Simulation summary

According to r2SCAN+rVV10, Hf2N (P42/mnm) has a V/N of 15.2 Å^3/atom.

At the DFT-r2SCAN level, Hg2CdTe2S (Imm2) (carriers: holes, per-atom: 0.1) shows a r2SCAN-calculated critical temperature for superconductivity at a hole doping level of 0.1 per atom of 0.0 K, a T$_c$ (anisotropic, r2SCAN, 0.1 holes/atom) of 0.0 K, a λ (r2SCAN, 0.1 holes/atom) of 0.21 and a r2SCAN logarithmically averaged phonon energy ħω_log at a doping of 0.1 holes per atom of 5.4 meV.

According to DFT-r2SCAN, AlFe$_2$ (P$\bar{3}$m1, No. 164) has a calculated bandgap energy of 0.00 eV.

According to G0W0 from r2SCAN (with r2SCAN's spin-orbit coupling added), BaTl$_2$Te$_2$ (P$\bar{3}$m1, No. 164) has a smallest direct bandgap in single-shot GW (G₀W₀) with spin–orbit effects of 2.15 eV and a calculated energy of the minimum direct gap above E$_g$ in G₀W₀ with SO coupling of 0.00 eV.